Computed values

FePd [P63/mmc]
functional: SevenNet-0 (machine-learned potential)
B0: 130 GPa

orthorhombic Zn₅SSe₃Te [Imm2]
functional: PBEsol
B0: 64 GPa